Crystal	Space group	Case	Theory	Remark	Result
selenium	No. 63	-	HSEsol	-	density of states within about 0.2 eV of the Fermi energy 0.195 states/eV per atom
V2MoCr	No. 225	(110) surface, film thickness 6.3 Å	PBEsol	-	density of states within about 0.2 eV of the Fermi energy 1.304 states/eV per atom
TiMn2Sb	No. 225	(110) surface, film thickness 4.2 Å	r2SCAN	doubtful	density of states within about 0.2 eV of the Fermi energy 0.404 states/eV per atom; spin polarisation of the electronic states near the Fermi level -5.73 %; largest atomic spin magnetic moment 3.662 μB
Ag2GeTe3	Imm2	(010) surface, 13.1 Å film	PBEsol	-	density of states within about 0.2 eV of the Fermi energy 0.290 states/eV per atom
HfCrP	-	(001) film, about 8 Å thick, with Nb for the outermost Hf	r2SCAN	doubtful	density of states within about 0.2 eV of the Fermi energy 0.527 states/eV per atom; spin polarisation of the electronic states near the Fermi level -1.75 %; largest atomic spin magnetic moment 3.008 μB
Ni2SnAs	Pmmn	(001) surface, 19.5 Å film	r2SCAN	-	density of states within about 0.2 eV of the Fermi energy 0.565 states/eV per atom
VW2Si6	Immm	(010) surface, 7.8 Å film	PBEsol	-	density of states within about 0.2 eV of the Fermi energy 0.777 states/eV per atom
FeCo2	No. 12	(001) surface, film thickness 11.9 Å	r2SCAN	-	density of states within about 0.2 eV of the Fermi energy 0.709 states/eV per atom; spin polarisation of the electronic states near the Fermi level -60.89 %; largest atomic spin magnetic moment 2.870 μB
ScTeSe	No. 63	(010) surface, film thickness 7.2 Å	PBEsol	-	density of states within about 0.2 eV of the Fermi energy 1.525 states/eV per atom
TiPt7	No. 139	-	r2SCAN+SOC	-	density of states within about 0.2 eV of the Fermi energy 0.821 states/eV per atom
Ta2WMo3N4	No. 99	(110) surface, film thickness 8.5 Å	HSE06	-	density of states within about 0.2 eV of the Fermi energy 0.265 states/eV per atom
La2NiGa10	No. 139	(101) surface, film thickness 4.2 Å	r2SCAN	-	density of states within about 0.2 eV of the Fermi energy 0.352 states/eV per atom
TaW6	I4/mmm	-	HSE03	-	density of states within about 0.2 eV of the Fermi energy 0.309 states/eV per atom
Rh2ZnIn2	No. 127	-	r2SCAN	-	density of states within about 0.2 eV of the Fermi energy 0.387 states/eV per atom
V2Co2Zn	No. 127	-	LDA	-	density of states within about 0.2 eV of the Fermi energy 0.775 states/eV per atom
Nb4Pt	No. 12	(001) surface, film thickness 8.2 Å	TASK	-	density of states within about 0.2 eV of the Fermi energy 0.934 states/eV per atom